Cs₂FeVO₅ (#4); r²SCAN; calculated Eg^dir: 2.72 eV